DFT results

crystal & system & method & remark & segregation energy from the same defect in bulk CuAl2 (negative if bound) [eV] \\
\hline
diffusion of the interstitial C along the coincidence interface of Al-terminated θ-CuAl2(001) with N-terminated WC-type TaN(0001) & matched at 3:15 surface cells, rotated by 15°, TaN strained by 0.1% and -3.7% & RPBE & the same calculation in r2SCAN missed its lab check; an idealized interface; metastable, as the host can rebuild around the defect & -0.47 \\
diffusion of the pair of substitutional Cl and a vacancy on Cu sites along the Σ5 (310)[001] symmetric tilt grain boundary in θ-CuAl2 & - & PBEsol & not checked against measurements; the defect's lowest form includes an antisite, and might come apart & -1.02 \\